1. orthorhombic AlKRbF₅ (Pmmm, No. 47), neutral rubidium self-interstitial, pure-element reservoirs, 32-atom supercell: MACE-MPA-0 (machine-learned potential) formation energy E_f 0.13 eV
2. rhombohedral SnY₂C (R3̄m, No. 166), neutral vacancy on the carbon sublattice, pure-element reservoirs, 28-atom supercell: HSE06 (remark: doubtful: it includes the strain energy of another functional's geometry) formation energy E_f 1.22 eV
3. trigonal AlMoTiN (P3̄m1, No. 164), neutral aluminum antisite on the titanium site, pure-element reservoirs, 32-atom supercell: HSE06 (remark: doubtful: it includes the strain energy of another functional's geometry) formation energy E_f 2.07 eV
4. monoclinic Bi₂Ag₂RbCs₃ (Pm, No. 6), neutral vacancy on the silver sublattice, pure-element reservoirs, 32-atom supercell: HSE06 (remark: doubtful: it includes the strain energy of another functional's geometry) formation energy E_f 1.11 eV
5. trigonal W₂NbS₃Se₃ (P3m1, No. 156), neutral vacancy on the sulfur sublattice (site 3 of 3), pure-element reservoirs, 36-atom supercell: LDA (remark: doubtful: it includes the strain energy of another functional's geometry) formation energy E_f 4.33 eV
6. monoclinic ordered MgBr₀.₅I₁.₅ (Pm, No. 6), neutral interstitial oxygen atom, pure-element reservoirs, 24-atom supercell: HSE06+D3(BJ) (remark: doubtful: it includes the strain energy of another functional's geometry) formation energy E_f -0.58 eV
7. Mg6GaSn (P4/mmm), neutral Mg vacancy (next to 4 Ga and 8 Mg), 32-atom cell, from the pure elements: LDA formation energy E_f 0.60 eV
8. monoclinic AlGa₂NiRh₂Hf₃ (Cm, No. 8), neutral interstitial nitrogen atom, pure-element reservoirs, 27-atom supercell: HSE06 (remark: doubtful: it includes the strain energy of another functional's geometry) formation energy E_f -0.56 eV
9. monoclinic Al₃In₂BAs₆ (Cm, No. 8), neutral vacancy on the aluminum sublattice (site 1 of 3), pure-element reservoirs, 36-atom supercell: HSE06 (remark: doubtful: it includes the strain energy of another functional's geometry) formation energy E_f 4.43 eV
10. tetragonal NiCo₂W (P4/mmm, No. 123), neutral cobalt antisite on the tungsten site, pure-element reservoirs, 32-atom supercell: PET-OMat-S (machine-learned potential) formation energy E_f 0.20 eV
11. tetragonal InPd₂SrSi (P4/nmm, No. 129), neutral vacancy on the strontium sublattice, pure-element reservoirs, 30-atom supercell: rev-vdW-DF2 (remark: doubtful: it includes the strain energy of another functional's geometry) formation energy E_f 3.30 eV
12. orthorhombic In₂ScS₄ (Imma, No. 74), neutral vacancy on the indium sublattice (4-fold site), pure-element reservoirs, 28-atom supercell: LDA (remark: doubtful: it includes the strain energy of another functional's geometry) formation energy E_f 0.22 eV